Crystal, Space group, Case, Functional, Remark, Result
SiCl adsorbed on Ni(111), -, slab area 0.85 × 10⁻¹⁴ cm² per cell, rev-vdW-DF2, "a forced packing, past saturation; lies above a mixture of thinner and denser layers in rev-vdW-DF2", electron work function at a surface coverage of 11.8 nm⁻² 5.05 eV; average QTAIM (Bader) charge per adsorbate at 11.8 nm⁻² 0.37 e
carbon (C), #227, "N on a lattice site (N_C), energetically preferred configuration in each charge state", HSE06, -, "defect level E(0/-1) − Ev, hydrostatic strain with ΔV/V₀ = -1.5% 4.652 eV; defect level E(0/-1) − Ev, hydrostatic strain with ΔV/V₀ = +1.5% 4.577 eV; thermodynamic transition level 0/-1 above the valence band edge for -2% biaxial strain on (001), in the most stable defect orientation 4.542 eV; thermodynamic transition level 0/-1 above the valence band edge for +2% biaxial strain on (001), in the most stable defect orientation 4.258 eV; defect level E(0/-1) − Ev in the most stable orientation, uniaxially stressed along [110] to -1% strain 4.547 eV; defect level E(0/-1) − Ev in the most stable orientation, uniaxially stressed along [110] to +1% strain 4.490 eV"
V_O containing one H in amorphous In_2Ga_1Zn_1O_x, -, "n-type limit (EF at the CBM), references ½O2 and ½H2", HISS, "a learned potential made the glass; not checked against measurements; some of its traps are shallow in r2SCAN, and may ionise in a larger cell", SD of E_form over sites (charge state -1) 0.56 eV
non-crystalline In–Ga–Zn oxide with [In]:[Ga]:[Zn] = 1:3:6, -, "Zn atom (bonded to 5 O; 2.64 Å from the defect) at interstitial H (charge -1; as a hydroxyl; nearest metals Ga at 2.3 Å, Zn at 2.4 Å, Zn at 2.5 Å, Zn at 2.6 Å and Zn at 2.6 Å)", r²SCAN, "not checked against measurements; a learned potential made the glass; metals trap two of the electrons, and in HSE06 such forms are almost never as stable as charge +1; includes a lasting rearrangement of the glass; without the cell's charged background, about 0.2 eV higher per unit of positive charge; with the core hole its sign may differ", "Zn 1s binding energy shift without final-state effects, relative to the Zn average in the defect-free film -0.13 eV; initial-state contribution to the Zn 1s binding energy shift, referenced to the same atom with no defect present -0.31 eV"
"Sn-doped Si3Ge (P-4m2, 1.5×10²¹ cm⁻³, 12.5% of Ge sites substituted)", -, "chemically ordered alloy, ordered neutral dopants, lattice constants fixed at pristine r2SCAN values, dopant site symmetry -42m", r²SCAN, not checked against measurements, mean Sn nearest-neighbour bond length 2.528 Å; off-site displacement of the tin atom 0.00 Å; average first-nearest-neighbor (1NN) distance at the host site prior to substitution 2.396 Å
heavily zirconium-doped β-Ga2O3 (C2/m) with dopants occupying 8.33% of the gallium sites (3.2×10²¹ atoms/cm³), -, "periodic neutral impurity centers, 6 O in the first coordination shell, pristine r2SCAN lattice vectors, non-SOC calculation", TASK on r2SCAN geometries, "the same calculation in HSE06 missed its lab check; dopant states pin the Fermi level, so the carrier count is an estimate", m*_opt along a (rigid-band model of the undoped host at the same electron density) 0.595 m0; conductivity effective mass along b for the undoped host with rigid bands filled to the same electron concentration 0.544 m0; optical effective mass perpendicular to the ab plane of the undoped host in the rigid-band approximation at the same electron concentration 0.547 m0
non-crystalline In–Ga–Zn oxide with [In]:[Ga]:[Zn] = 3:1:1, -, "42 In atoms, defect-free, melt-quenched sample 3", r²SCAN, not checked against measurements; a learned potential made the glass, site-to-site standard deviation of the initial-state indium 1s core-level shift 0.25 eV; initial-state min(EB) − ⟨EB⟩ for In 1s -0.52 eV; highest initial-state In 1s core-level shift (CLS) with respect to the atoms' mean binding energy 0.51 eV
SrAlSi, #187, r²SCAN geometry, LAK + Boltzmann transport with a constant mean free path, not checked against measurements, "relative resistivity change in a transverse magnetic field (orbital effect, averaged over three axes, B times mean free path of 100 T nm) 0.47 %; relative resistivity change in a transverse magnetic field (orbital effect, averaged over three axes, B times mean free path of 1000 T nm) 24 %; three-axis-averaged longitudinal orbital magnetoresistance at Bλ = 100 T·nm 0.22 %; three-axis-averaged longitudinal orbital magnetoresistance at Bλ = 1000 T·nm 12 %"
SiO2 on (111) silicon, -, "Si dangling bond (backed by three Si, a centre of the Pb family) near the interface, at a depth of 0.9 Å in the Si from interface 2", r²SCAN, one site in one model; the same calculation in HSE06 failed its lab check, "E(0/-1) − EV, with EV of Si 0.69 eV"
"a-InGaZnO4 (low density, 5.24 g/cc)", -, "In atom (bonded to 5 O; to 4 O without the defect; 3.98 Å from the defect) at an O vacancy (charge 0; the missing O was bonded to 1 In and 2 Zn; nearest metals Zn at 1.6 Å, In at 1.8 Å, Zn at 2.1 Å, Zn at 3.8 Å and In at 4.0 Å)", r²SCAN, not checked against measurements; a learned potential made the glass; with the core hole its sign may differ, "In 1s binding energy shift without final-state effects, relative to the In average in the defect-free film -0.24 eV; initial-state contribution to the In 1s binding energy shift, referenced to the same atom with no defect present -0.23 eV"
"Si0.5Ge0.5(100)-(2×1), with one Cl on each dimer atom", -, "reaction Si2H6 → SiH2(SiH3)* + H* (opening one of the surface's Si-Ge bonds), 1.22 nm² cell", HSE06-D3(BJ)//r2SCAN+rVV10, not checked against measurements; one random arrangement of the alloy, "reaction energy from the separated reactants to the adsorbed products, with the surface annealed 0.07 eV"
clean α-Al2O3(0001), -, "N atom (bonded to 2 C and Zr, and to Al of the surface; one of 3 alike) of intact adsorbed Zr(NMe2)4, adsorbate coverage of 0.73 per nm²", PBEsol ΔSCF on r2SCAN+rVV10 geometries, "its lab check passed, but had no case like this", N 1s XPS peak position on a binding-energy scale zeroed at the adsorbate-free surface's vacuum level and calibrated with one measured line 403.81 eV
lithium–tungsten neutral-atom pair in isolation, -, "pair potential normalized to the Coulomb repulsion of the bare nuclei, lowest electronic state obtained", scalar-relativistic r2SCAN, "not checked against measurements; lacks spin-orbit coupling, which matters here", Coulomb screening function at an internuclear distance of 0.7 Å 0.0269; Coulomb screening function at an internuclear distance of 0.8 Å 0.0190; Coulomb screening function at an internuclear distance of 0.9 Å 0.0134; Coulomb screening function at an internuclear distance of 1 Å 0.00938; Coulomb screening function at an internuclear distance of 1.1 Å 0.00663; Coulomb screening function at an internuclear distance of 1.2 Å 0.00478
titanium disilicide (TiSi2), #70, "interstitial He (He_i), lowest-energy site, relative to He gas", RPBE on rescaled r2SCAN geometries, not checked against measurements, E_sol (no ZPE) 4.04 eV; impurity solution energy after r2SCAN zero-point correction 4.15 eV
germanium–bismuth neutral-atom pair in isolation, -, "state: lowest found, energy reference: free atoms", scalar-relativistic PBE0, "not checked against measurements; lacks spin-orbit coupling, which matters here", two-body interaction energy at 1.8 Å separation 4.426 eV; two-body interaction energy at 2 Å separation -0.031 eV; two-body interaction energy at 2.2 Å separation -1.734 eV
an O vacancy holding one H in amorphous In-Zn oxide (In:Zn = 2:1), -, mean over 3 sites with 2 In + 2 Zn around the site, HSE06, "a learned potential made the glass; not checked against measurements; leaves out levels buried in the valence band; some of its traps are shallow in r2SCAN, and may ionise in a larger cell", "occupied defect Kohn–Sham eigenvalue relative to the CBM, charge -1 -0.36 eV"